Simulation summary

With r²SCAN+rVV10, we obtain for BF3 adsorbed on bare Ti(0001) (coverage 0.84 per nm², intact) (remark: the slab's magnetism is unchecked; the slab's magnetism is probably much exaggerated; at best metastable, as a reacted form is lower in r2SCAN+rVV10) a work function change on adsorption of 0.21 eV and a magnitude of the adsorbate's Hirshfeld spin moment of 0.21 μB.
Calculations on ZyALD (CpZr(NMe2)3) on clean Al(111) (adsorbed as the whole molecule, 0.91 per square nanometre) with r²SCAN+rVV10 (remark: partly dissociated, with a bond stretched by over 18%) yield a work function change on adsorption of -1.29 eV.
Calculations on Al(N(CH3)2) adsorbed on Al/Cu-terminated η2-CuAl(001) (axes b < c < a) with rev-vdW-DF2 yield a work function change on adsorption (one adsorbate per 1.23 nm²) of -0.39 eV and a highest harmonic wavenumber of the adsorbate of 3008 cm-1.